DD-RSH-CAM, with the vacuum from r²SCAN+rVV10 gives the (11-20) face of LaAlF6 (R-3) an IP (DD-RSH-CAM) of 13.50 eV and an electron affinity χ calculated with DD-RSH-CAM of 0.22 eV. r2SCAN gives PdTl2 (P-3m1) a ΔE_f of -0.01 eV atom⁻¹.